Calculations on a neutral native manganese interstitial in MnFrO6At (space group P312, #149) (27-atom cell, from the pure elements) with r²SCAN (remark: not the ground state) yield a defect formation energy of 0.85 eV.
Calculations on Sn3Pd2RuMg3 (space group P-62m, #189) with r2SCAN+SOC (remark: doubtful: it includes the strain energy of another functional's geometry) yield an energy of formation of -0.43 eV per atom.
Calculations on AlPd2Sr (space group Pmmn, #59) with r²SCAN yield an energy of formation of -0.79 eV per atom.
With r²SCAN, we obtain for a tin atom occupying an indium lattice site (site 1 of 2) in Al4In2P5As (space group P3m1, #156) (25% Sn) a lattice constant a of 3.981 Å, a lattice constant c of 19.93 Å, a mean distance from the doped site to its 4 nearest neighbours of 2.638 Å and a change in volume per atom of 0.901 %.
Calculations on a silicon atom occupying a gallium lattice site in GaAuZr (space group Pnma, #62) (1 in 8) with HSE yield a calculated gap between filled and empty levels of 0.000 eV.
With GGA-PBEsol, we obtain for a copper atom occupying a palladium lattice site (site 1 of 4) in Pd8NbTi2 (space group P-1, #2) (1 in 24) a density of states within about 0.4 eV of the Fermi level of 0.592 states/eV per atom.
With HSE, we obtain for the (100) facet of TaTi2Ge2 (space group P4/mbm, #127) (6.8 Å film) a work function of 4.21 eV.
Calculations on InNi6V (space group P4/mmm, #123) with r²SCAN yield a volume of 11.7 Å³ per atom.
Calculations on a 2D slab of Y2CI2 (space group P-3m1, #164) (2 layers) with r2SCAN+rVV10 yield a hole mass (harmonic mean over directions) of 0.367 m_e.
Calculations on Cd2Si2Sb3As (space group C2) with HSE12 (remark: doubtful: it includes the strain energy of another functional's geometry) yield an energy of mixing from CdSiAs2 and CdSiSb2 in the I-42d structure of 13.22 meV/atom.
Calculations on a (101) surface slab of trimanganese dinitride (about 11 Å thick) with GGA-PBEsol (remark: not the ground state; doubtful) yield a density of states within about 0.2 eV of the Fermi level of 0.838 states/eV per atom, a spin polarisation near the Fermi level of 11.87 % and a largest spin moment on one atom of 2.172 μB.
Calculations on a neutral Ti vacancy in Ti2Ir3Pt3 (space group Pmmm) (32-atom cell) with HSE12 yield a density of states within about 0.4 eV of the Fermi level of 0.318 states/eV per atom.